First-principles data

Compound & Space group & Case & Theory & Remark & Result \\
\hline
wurtzite AlN & P6₃mc & Ni incorporated on the Al sublattice (Ni_Al), charge 0, spin 3/2, about C3v symmetry, nucleus: Al with 4 N at 1.89 to 1.90 Å, 3.07 Å from the atom with the most spin, mean of 3 alike & r²SCAN on HSE06 geometries & - & quadrupole coupling eQVzz/h of ²⁷Al 1.79 MHz; net spin on the atom (in its Voronoi cell) 0.006 electrons \\
RuAl/Ga₀.₆₇Sc₀.₃₃N/RuAl stack in short circuit ((0001)-oriented wurtzite film, Al-terminated (001) electrodes) & - & 8 cation layers, cation-ordered alloy with the minority species in zigzag chains, CsCl-structured RuAl strained into lattice match with the film, sharp-interface monodomain model & RPBE on r²SCAN+rVV10 geometries & the same calculation in HSE06 missed its lab check & electron barrier (interface that the polarization points away from) 1.10 eV; electron barrier (interface that the polarization points toward) 0.89 eV; hole barrier (interface that the polarization points away from) 2.08 eV; hole barrier (interface that the polarization points toward) 2.29 eV \\
wurtzite BeO & P6₃mc & Li incorporated on the Be sublattice (Li_Be), spin state with total moment 2 μB for defect charge +1 and 1 μB for defect charge 0 & DD-r²SCAN & such values missed their lab check & vertical emission energy if radiative (electron capture at charge +1) 8.89 eV; vertical photoionization energy (hole release from charge +1) 2.83 eV \\
diamond-cubic Ge & Fd-3m & N on Ge's site next to N on Ge's site, at the measured lattice, charge 0, D3d symmetry, atom: one of the defect's two N, with 3 Ge as neighbours & r2SCAN meta-GGA & a nearby empty level may soften the modes too much; the cell may be too small & on-site force constant (stiffest axis, with all other atoms held) 15.2 eV/Å²; on-site force constant (middle axis, with all other atoms held) 15.1 eV/Å²; on-site force constant (softest axis, with all other atoms held) 3.24 eV/Å² \\
4H-SiC & P6₃mc & Ag incorporated on the Si sublattice (Ag_Si), 4H polytype, charge -1, spin 1, on the hexagonal site of Si, about C3v symmetry, nucleus: C with 4 Si at 1.87 to 1.89 Å, 2.91 Å from the atom with the most spin, mean of 6 alike & DD-PBE0 on HSE06 geometries & - & isotropic ¹³C hyperfine coupling a 6.97 MHz; axial ¹³C hyperfine coupling b (A∥ = a + 2b) 2.24 MHz; net spin on the atom (in its Voronoi cell) 0.040 electrons \\
GaAs (F-43m) with F on 6.25% of the As sites (1.4×10²¹ cm⁻³) & - & periodic doping, neutral dopants in a C2v configuration, cell held at the pristine r2SCAN size and shape, no spin-orbit interaction & LAK on r²SCAN geometries & not checked against measurements; the host is distorted throughout the cell; other states lie between the host-like edges & computed change in the band gap on doping (between the host-like band edges) 0.236 eV \\
unmodified copper (110) & - & ordered monolayer of the amine C6H7N (R-NH2 → RNH2*, R = phenyl), surface density 4.46 molecules per nm², 2 in each cell & r²SCAN+rVV10 on rev-vdW-DF2 geometries & not checked against measurements; a thicker slab binds a little more weakly & reaction energy per molecule (from the uncoated surface and the gas, negative if favourable) -1.15 eV \\
NiAl & Pm-3m & vacancy-mediated Ca diffusion, substitutional on the Al site, paired with V_Al & r2SCAN meta-GGA & not checked against measurements; in the lowest pair an atom of Ni has filled the Al vacancy and left its own site empty & solute-vacancy binding energy (positive if they attract) 0.74 eV \\
γ-InSe (R3m) with P on 3.12% of the Se sites (5.3×10²⁰ cm⁻³) & - & bulk layered crystal, periodic array of neutral dopants, site beside 3 In (in its layer's lower half, along z), at the undoped r2SCAN+rVV10 lattice, site symmetry 3m, no spin-orbit coupling & LAK on r²SCAN+rVV10 geometries & not checked against measurements; another form is close in energy, and other methods may prefer it & band velocity relative to the undoped band's (corrected for the array's band folding, at the Fermi surface) 0.98; spectral weight kept by the unfolded band (at the Fermi surface) 71 %; share of the band on P (at the Fermi surface) 15 %; share of the band on the replaced atom before doping (at the Fermi surface) 2.2 % \\
amorphous Si₄₀O₇₀ cell representing SiOₓ at x = 1.75 & - & reaction Si-Si + NH3 → Si-NH2 + H-Si of one molecule with one Si-Si bond, at a 2.35 Å bond chosen as representative, where the Si under attack is bound to 3 O and 1 Si and the departing Si to 3 O and 1 Si, the latter's back bonds at 102°, 103° and 132° to the bond & r²SCAN on r²SCAN+rVV10 geometries & not checked against measurements; the glass is a bond-switching model & energy of the molecule beside the bond before it reacts (relative to the free gas and the empty glass) -0.33 eV \\
In-Ga-Zn oxide (amorphous, 10:1:1 metal atomic ratio) & - & O atom (neighbours Ga at 1.88 Å (which has 4 O), In at 2.17 Å (5 O), Zn at 2.25 Å (4 O), In at 2.33 Å (6 O); 2.38 Å from the defect) at an O vacancy holding one H (charge +1; as H on metal; the missing O was bonded to 2 Ga and 1 Zn; nearest metals Ga at 1.8 Å, Zn at 1.9 Å, Ga at 2.8 Å, Ga at 3.2 Å and In at 3.5 Å) & LAK ΔSCF on r²SCAN geometries & not checked against measurements; a learned potential made the glass; without the cell's charged background, about 0.2 eV higher per unit of positive charge & core-level O 1s binding-energy shift (relative to its element's mean in the defect-free film) 0.63 eV \\
InAl7N8 & Cm & interstitial Au, an ordered alloy & HSE06 hybrid DFT & - & distance from the Au atom to its nearest neighbour, N (charge +1) 1.99 Å; distance from the Au atom to its nearest neighbour, N (charge -1) 2.06 Å \\